oxygen vacancy (V_O) in the vicinity of the HfO2/Ge(001) interface, 0.2 Å into the amorphous HfO2 from interface 2, the lower (001) face of Ge against HfO2, at a site bonded to 2 Ge + 1 Hf; HSE06 hybrid DFT (remark: one site in one model; this method missed its lab check); isotropic Ge-73 hyperfine coupling of the atom with the most spin (charge state -1): -301.3 MHz